DFT results

h-BN (monolayer, free-standing), defect: Ag_B
functional: HSE
remark: such sites, shapes and spins missed their lab check
d_NN(Ag–N), q = +1: 2.10 Å
Bader charge of Ag for the defect in charge state +1: 0.80 e
spin magnetic moment per supercell, charge state 0: 2 Bohr magnetons
d_NN(Ag–N), q = 0: 2.08 Å
Bader charge of Ag for the defect in charge state 0: 0.78 e
spin magnetic moment per supercell, charge state -1: 1 Bohr magnetons